DFT results

GGA-PBEsol gives the band of the symmetric Ru-C stretch of C bonded to O and Ru (mixed with the symmetric Ru-C stretch of C bonded to three C and Ru; skeletal bend at C bonded to three C and Ru; one mode per cell) at the reacting site after the step Ru(dmbd)(CO)3 → Ru(dmbd)(CO)2* + CO (dmbd = 2,3-dimethylbutadiene) on hydroxylated α-Al2O3(0001) slab bearing 15.3 bridging OH per square nanometer of surface (slab model with a cell area of 1.4 nm²) (remark: such values missed their lab check in r2SCAN+rVV10; the product may have lower forms) an ω_harm of 486 cm^-1.
GGA-PBEsol gives the band of the symmetric C-H stretch of CH3 bonded to N (6 modes per cell) at the reacting site after the step Ge-O-H* + Hf(NMe2)4 → Ge-O-Hf(NMe2)3* + HNMe2 (earlier: GeCl4 binds at O-H and loses Cl as HCl, then H2O replaces the grafted group's Cl with OH, releasing HCl (three times)) on OH-terminated α-cristobalite SiO2(101) with 4.9 single Si-OH groups per nm² (slab model with a cell area of 1.6 nm²) (remark: such values missed their lab check in r2SCAN+rVV10; the product may have lower forms) an intensity-weighted average harmonic wavenumber of 2872 cm^-1.
r²SCAN+rVV10 predicts that the band of the umbrella of CH3 bonded to Si (3 modes per cell) at the reacting site after the step SiMe3Cl → SiMe3* + Cl* on adsorbate-free (-111) face of monoclinic-phase HfO2 (slab model with a cell area of 1.3 nm²) (remark: such values missed their lab check in r2SCAN+rVV10; the product may have lower forms) has an intensity-weighted average harmonic wavenumber of 1262 cm^-1 and a harmonic wavenumber ν̃ of the deuterated analogue (D instead of H) of 1004 cm^-1.
rev-vdW-DF2 gives the band of the Ga-O stretch of OH bonded to Ga (one mode per cell) at the reacting site before the step O-H* + O-Si(SiCl3)Cl2* → (O)2Si(SiCl3)Cl* + HCl (earlier: Si2Cl6 binds at O-H and loses Cl as HCl; SiCl3 = trichlorosilyl) on a-InGaZnO4 (6.9 OH/nm²) (slab model with a cell area of 1.2 nm²) (remark: such values missed their lab check in r2SCAN+rVV10; one small patch, and a learned potential made the glass) an ω_harm of 597 cm^-1.
rev-vdW-DF2 gives the band of the twist of SiH2 bonded to C and Si (mixed with the antisymmetric Si-C stretch of C bonded to four Si; one mode per cell) at the reacting site after the step Si2H6(g) → Si2H5* + H* (at the two atoms of one dimer (bare Si and bare C)) on bare Si(001)-2×1 (slab model with a cell area of 2.4 nm²) (remark: the product may have lower forms) an ω_harm of 744 cm^-1.
GGA-PBEsol predicts that the band of the symmetric N-H stretch of hydrogen-bonded NH2 bonded to Si (one mode per cell) at the reacting site after the step N-H* + HfCl4 → N-HfCl3* + HCl on amorphous Si3N4 with 4.3 NH2 and 4.3 NH per nm² (1.2 nm² cell) (remark: such values missed their lab check in r2SCAN+rVV10; one small patch, and a learned potential made the glass; the product may have lower forms) has an ω_harm of 3338 cm^-1.